Simulation summary

* CoNiBeSi (P4mm, no. 99): r2SCAN volume 10 Å³ per atom